{"compound": "zinc-blende GaAs", "space_group": "F-43m", "system": "S on As's site next to a vacancy of Ga, charge 0, spin 1, about Cs symmetry, nucleus: As with 4 Ga at 2.45 to 2.48 Å, 4.11 Å from the atom with the most spin, mean of 2 alike", "method": "DD-PBE0 on HSE06 geometries", "remark": "the ground state is unsure", "CQ(⁷⁵As) [MHz]": 14.0, "net spin within the atom's Voronoi cell [electrons]": 0.042}
{"compound": "gas-phase dissociation PtCl2(tmeda) → PtCl2 + tmeda", "system": "tmeda: tetramethylethylenediamine", "method": "PBE0-D3(BJ)//ωB97X-D3(BJ)", "remark": "not checked against measurements", "bond dissociation energy (BDE) at 0 K [eV]": 3.24}
{"compound": "initially bare Si(100), with buckled dimers (p(2×2)), after adding 13.5 Cl per nm²", "system": "one impact of a neutral 25 eV Ar atom, incident along the normal, on a line that passes 1.76 Å from Cl 2.7 Å below the top and 1.50 Å from Si 7.7 Å below the top, slab at 0 K, depths below the host's highest atom, negative above it", "method": "r²SCAN molecular dynamics", "remark": "one trajectory, not a mean", "total kinetic energy of the slab atoms after 38.3 fs [eV]": 1.46, "total kinetic energy of the slab atoms after 44.9 fs [eV]": 1.98, "total kinetic energy of the slab atoms after 108.5 fs [eV]": 6.14, "total kinetic energy of the slab atoms after 257.7 fs [eV]": 9.16, "total kinetic energy of the slab atoms after 452.7 fs [eV]": 6.46, "total kinetic energy of the slab atoms after 725.7 fs [eV]": 4.59}
{"compound": "Mo(111) slab with a MoO₃ adsorbate layer", "system": "1.2 nm² cell", "method": "RPBE//rev-vdW-DF2", "remark": "not checked against measurements; at best metastable in rev-vdW-DF2", "adsorption energy per adsorbate averaged over the adlayer, 5.0 per square nanometre, negative if bound [eV]": -4.39}
{"compound": "hydroxylated monoclinic HfO₂(1̄11) surface (2.3 terminal OH/nm², 2.3 bridging OH/nm²)", "system": "O atom (in C6H19N3OTa; bonded to H and Ta, and to Hf of the surface; donating an H bond to O) of the adsorbed product of the step O-Ta(NMe2)4* + H2O → O-Ta(NMe2)3(OH)* + HNMe2 (earlier: Ta(NMe2)5 binds at O-H and loses NMe2 as HNMe2), coverage 0.76 per nm²", "method": "r²SCAN on r²SCAN+rVV10 geometries", "remark": "the product may have lower forms", "net Bader charge of the oxygen atom in the ground state [e]": -1.31, "Q_Bader of O (final state, incl. core-hole charge) [e]": -0.82, "number of electrons gained by the adsorbate on core-hole formation from Bader analysis, which overestimates the charge transfer": 0.24}
{"compound": "Lu-doped wurtzite GaN with Lu on 33.3% of cation sites", "system": "(0001) film at -1% biaxial strain, one quasi-random Ga32Lu16N48 cell, uniform polarization reversal through the layered hexagonal structure", "method": "PBEsol", "remark": "the same calculation in r2SCAN+rVV10 missed its lab check; real films switch at far lower fields", "forward-switching intrinsic Ec, from the steepest gradient of the energy–polarization path [MV/cm]": 30.1, "Ec,int from the path's maximum slope, backward direction [MV/cm]": 30.3}
{"compound": "nitrogen-containing SiO₂ on the ±(0001) surfaces of 4H-SiC", "system": "N atom (bonded to 3 Si at 1.80 to 1.81 Å; 3.2 Å from the defect's centre; 1.0 Å into the 4H-SiC from the interface at the C face (000-1) of 4H-SiC) at interstitial H (charge -1; 0.2 Å into the amorphous SiO2 from the interface at the C face (000-1) of 4H-SiC) in a stack", "method": "PBEsol ΔSCF on HSE06 geometries", "remark": "atoms' shifts narrowly missed their lab check; one small model of the interface; atoms move off their sites", "N 1s binding energy shift with respect to the same atom without the defect [eV]": -0.35, "initial-state term of ΔEB(N 1s) relative to the same atom in the defect-free model [eV]": -0.34, "N 1s chemical shift due to final-state effects, relative to the same atom in the defect-free system [eV]": -0.01}
{"compound": "Al₂O₃ on the cation-terminated (001) face of In₀.₅Ga₀.₅As", "system": "In atom (bonded to 2 O at 2.14 to 2.21 Å and 2 As at 2.57 to 2.61 Å; 3.1 Å from the defect's centre; 0.6 Å into the In0.5Ga0.5As from the interface) at an O vacancy (charge 0; at the interface) in a stack", "method": "r²SCAN ΔSCF on HSE06 geometries", "remark": "atoms' shifts narrowly missed their lab check; one small model of the interface; the alloy is an ordered stand-in; includes a wider rearrangement of the stack; its carriers may lie in a trap of the stack's own; atoms move off their sites", "In 3d core-level shift relative to the mean binding energy inside defect-free In₀.₅Ga₀.₅As [eV]": 0.51}
{"compound": "SrTiO₃ (perovskite, 8 f.u. cell, 4 Ba in place of Sr)", "system": "one quasi-random cell, (110) film clamped to the lattice of SrRuO3, space group Ama2", "method": "r²SCAN+rVV10", "remark": "not checked against measurements; functionals give different space groups; for one orientation of the dopants", "largest deviation of O from its ideal lattice site [Å]": 0.05}
{"compound": "Ge(100)-(2×1) bearing one H and one SH per dimer, with the SH groups lined up along one side of the row", "system": "etch step (*Ge)2(*GeH)Ge(SH) + H2O(g) + H2O(g) → (*Ge)2(*GeH)Ge(OH) + H2O(g) + H2S(g) (H2O replacing SH, with a second H2O as the proton's relay), at a site where one Ge atom starts bonded to S at 2.26, Ge at 2.45, Ge at 2.46, Ge at 2.50 Å, 1.28 nm² cell", "method": "transition-state theory on HSE06-D3(BJ)//r²SCAN+rVV10", "remark": "r2SCAN+rVV10 missed its lab check on barriers; the products lie above the transition state", "log10 of the rate coefficient in s⁻¹ for crossing the activation barrier from the adsorbed state, 25 °C": -9.0, "log10 of the rate coefficient in s⁻¹ for crossing the activation barrier from the adsorbed state, 250 °C": -0.2, "log10 of the rate coefficient in s⁻¹ for crossing the activation barrier from the adsorbed state, 600 °C": 4.4}
{"compound": "Al(N(CH₃)₂)2(C5H5)* → Al(N(CH₃)₂)(C5H5)* + N(CH₃)₂* on RhAl(110) (Al/Rh termination)", "method": "harmonic transition-state theory on rev-vdW-DF2", "remark": "this method missed its lab check on barriers; an adsorbate's ring lies on the surface, and has nearly left its metal", "log10 of the forward rate coefficient in s⁻¹ at 200 °C": 5.9, "log10 of the forward rate coefficient in s⁻¹ at 300 °C": 7.5, "log10 of the forward rate coefficient in s⁻¹ at 400 °C": 8.6}
{"compound": "aqueous cleavage of the Si-O bond of SiH2(SiH3)-OH (a cluster model of silicon) by F⁻", "system": "3 further explicit waters, etchant at 1 mol/L, associative path", "method": "ωB97M-V/SMD//B3LYP-D4", "remark": "this method missed its lab check", "electronic energy change from the separated reactants to the first transition state (forming the Si-F bond) [kJ/mol]": -22.6, "E_elec(PC) rel. to isolated reactants [kJ/mol]": 33.3}
{"compound": "the second intermediate in the aqueous cleavage of the Y-O bond of YF2(H2O)-OY(OH)2(H2O) (a cluster model of Y2O3) by H3PO4", "system": "3 further explicit waters, etchant at 1 mol/L, a path on which the metal first binds the new group; at this point: with the bond whole and a new group other than water on the metal", "method": "B3LYP-D4/C-PCM", "Y–O distance to the leaving group [Å]": 2.304}
{"compound": "amorphous Ga-Zn oxide (Ga:Zn = 1:1)", "system": "O atom (of a hydroxyl; neighbours Zn at 2.00 Å (which has 5 O), Zn at 2.03 Å (4 O), Zn at 2.04 Å (3 O); H at 0.996 Å; 1.0 Å from the defect) at interstitial H (charge -1; as a hydroxyl; nearest metals Zn at 2.2 Å, Ga at 2.5 Å, Zn at 2.5 Å, Zn at 2.7 Å and Ga at 3.0 Å)", "method": "r2SCAN", "remark": "such values missed their lab check; a learned potential made the glass; metals trap two of the electrons", "NQCC C_Q for ¹⁷O [MHz]": -3.88, "η (EFG)": 0.86}
{"compound": "isolated S adatom on single-layer MoTe₂", "method": "transition-state theory on rev-vdW-DF2", "remark": "the same calculation in r2SCAN+rVV10 missed its lab check on barriers; assumes that the spin changes freely along the path; the prefactor is assumed, and may be tenfold off", "k_hop per path along the easiest direction (T = 25 °C) [s⁻¹]": 5.1e-06, "k_hop per path along the easiest direction (T = 100 °C) [s⁻¹]": 0.027, "k_hop per path along the easiest direction (T = 250 °C) [s⁻¹]": 540, "k_hop per path along the easiest direction (T = 400 °C) [s⁻¹]": 140000}
{"compound": "HfSiO4", "space_group": "I41/amd", "system": "Si on Hf's site, net spin 0 μB at charge 0 and 1 μB at charge -1", "method": "DD-r²SCAN", "total mass-weighted distortion ΔQ (0/-1) [amu^½ Å]": 5.56, "largest atom displacement on changing charge state, 0/-1 [Å]": 0.50}